DFT results

amorphous In-Ga-Zn oxide (In:Ga:Zn = 1:3:6), Zn atom (bonded to 4 O; 3.61 Å from the defect) at an O vacancy with one H 2.4 Å away (charge -1; as H on metal; the missing O was bonded to 2 In, 1 Ga and 1 Zn; the metals nearest to the vacant site are In at 1.7 Å, Ga at 1.9 Å, Zn at 2.3 Å, In at 2.6 Å and Zn at 3.4 Å) by LAK on r²SCAN geometries (remark: such values missed their lab check; a learned potential made the glass; it may ionize in a larger cell; metals trap two of the electrons, and in HSE06 such forms are almost never as stable as charge +1) -> ⁶⁷Zn NQCC (C_Q) -26.7 MHz
amorphous oxide of Ga and Zn in the atomic ratio 1:5, Zn atom (bonded to 4 O; 3.68 Å from the defect) at an O vacancy (charge +2; the missing O was bonded to 1 Ga and 2 Zn; nearest metals Ga at 1.8 Å, Zn at 2.1 Å, Zn at 2.5 Å, Zn at 3.2 Å and Zn at 3.6 Å) by LAK on r²SCAN geometries (remark: such values missed their lab check; a learned potential made the glass) -> ⁶⁷Zn NQCC (C_Q) -26.2 MHz
amorphous oxide of In and Zn in the atomic ratio 1:1, Zn atom (bonded to 4 O at 1.97 to 2.08 Å), quenched structure 6, no defects by LAK on r²SCAN geometries (remark: such values missed their lab check; a learned potential made the glass) -> ⁶⁷Zn NQCC (C_Q) 31.9 MHz
amorphous In-Zn oxide (In:Zn = 5:1), Zn atom (bonded to 5 O at 1.93 to 2.14 Å), defect-free, quenched sample 4 by r²SCAN with semicore states (remark: such values missed their lab check; a learned potential made the glass) -> ⁶⁷Zn NQCC (C_Q) -13.4 MHz
amorphous oxide of Ga and Zn in the atomic ratio 1:1, Zn atom (bonded to 5 O; to 4 O without the defect; 3.96 Å from the defect) at an O vacancy holding two H (charge 0; as two H on metals; the missing O was bonded to 2 Ga and 1 Zn; nearest metals Ga at 1.8 Å, Ga at 2.1 Å, Zn at 2.1 Å, Ga at 3.5 Å and Zn at 3.7 Å) by HSE06 on r²SCAN geometries (remark: such values missed their lab check; a learned potential made the glass) -> ⁶⁷Zn NQCC (C_Q) 21.3 MHz
amorphous In-Ga-Zn oxide (In:Ga:Zn = 2:1:3), Zn atom (bonded to 4 O; to 5 O without the defect; 2.51 Å from the defect) at an O vacancy holding two H (charge +2; as one H on metal and a hydroxyl; the missing O was bonded to 2 In and 2 Zn; nearest metals In at 2.1 Å, In at 2.2 Å, Zn at 2.6 Å, Zn at 3.1 Å and Zn at 3.2 Å) by HSE06 on r²SCAN geometries (remark: such values missed their lab check; a learned potential made the glass) -> ⁶⁷Zn NQCC (C_Q) -16.4 MHz
amorphous oxide of In and Zn in the atomic ratio 1:2, Zn atom (with a share of the trapped electrons; neighbours O at 1.87, 1.89 and 1.89 Å; nearest metal Zn at 2.91 Å; 2.4 Å from the defect) at an O vacancy (charge 0; the missing O was bonded to 2 In and 2 Zn; nearest metals In at 1.5 Å, Zn at 1.9 Å, Zn at 2.4 Å, In at 2.5 Å and Zn at 2.9 Å) by HSE06 on r²SCAN geometries (remark: such values missed their lab check; a learned potential made the glass; includes a lasting rearrangement of the glass) -> ⁶⁷Zn NQCC (C_Q) 51.8 MHz, EFG asymmetry parameter η 0.17
amorphous In-Ga-Zn oxide (In:Ga:Zn = 1:1:4), Zn atom (bonded to 4 O; 2.50 Å from the defect) at interstitial H (charge -1; as a hydroxyl; nearest metals Zn at 2.5 Å, Zn at 2.5 Å, Zn at 2.5 Å, Zn at 2.8 Å and Ga at 3.2 Å) by LAK on r²SCAN geometries (remark: such values missed their lab check; a learned potential made the glass; it may ionize in a larger cell; metals trap two of the electrons, and in HSE06 such forms are almost never as stable as charge +1; the sign means little, as η is near 1) -> ⁶⁷Zn NQCC (C_Q) -15.4 MHz
amorphous In-Zn oxide (In:Zn = 1:5), Zn atom (bonded to 4 O; 3.78 Å from the defect) at an O vacancy holding one H (charge -1; as H on metal; the missing O was bonded to 1 In and 3 Zn; nearest metals Zn at 1.7 Å, Zn at 1.9 Å, In at 2.1 Å, Zn at 2.6 Å and Zn at 2.9 Å) by LAK on r²SCAN geometries (remark: such values missed their lab check; a learned potential made the glass; it may ionize in a larger cell; metals trap two of the electrons, and in HSE06 such forms are almost never as stable as charge +1) -> ⁶⁷Zn NQCC (C_Q) 12.0 MHz
amorphous oxide of Ga and Zn in the atomic ratio 1:2, Zn atom (bonded to 4 O; to 5 O without the defect; 2.42 Å from the defect) at an O vacancy (charge +2; the missing O was bonded to 1 Ga and 3 Zn; nearest metals Ga at 2.1 Å, Zn at 2.3 Å, Zn at 2.4 Å, Zn at 2.5 Å and Zn at 3.2 Å) by HSE06 on r²SCAN geometries (remark: such values missed their lab check; a learned potential made the glass; the sign means little, as η is near 1) -> ⁶⁷Zn NQCC (C_Q) -25.1 MHz
amorphous InGaZnO_x (In/Ga/Zn molar ratio 1/3/2), Zn atom (bonded to 4 O; 3.18 Å from the defect) at an O vacancy with one H 2.1 Å away (charge -1; as H on metal; the missing O was bonded to 1 In, 1 Ga and 1 Zn; the metals nearest to the vacant site are Zn at 1.5 Å, Ga at 1.6 Å, In at 2.4 Å, Ga at 3.1 Å and Zn at 3.3 Å) by LAK on r²SCAN geometries (remark: such values missed their lab check; a learned potential made the glass; the structure isn't a minimum in HSE06; metals trap two of the electrons, and in HSE06 such forms are almost never as stable as charge +1) -> ⁶⁷Zn NQCC (C_Q) 20.3 MHz
amorphous In-Ga-Zn oxide (In:Ga:Zn = 3:2:1), Zn atom (bonded to 4 O and 1 H; to 5 O without the defect; 1.88 Å from the defect) at an O vacancy with one H 3.5 Å away (charge -1; as H on metal; the missing O was bonded to 1 Ga and 3 Zn; the metals nearest to the vacant site are Zn at 1.5 Å, Ga at 1.7 Å, Zn at 2.0 Å, In at 3.3 Å and Ga at 3.5 Å) by HSE06 on r²SCAN geometries (remark: such values missed their lab check; a learned potential made the glass; metals trap two of the electrons, and in HSE06 such forms are almost never as stable as charge +1) -> ⁶⁷Zn NQCC (C_Q) -14.3 MHz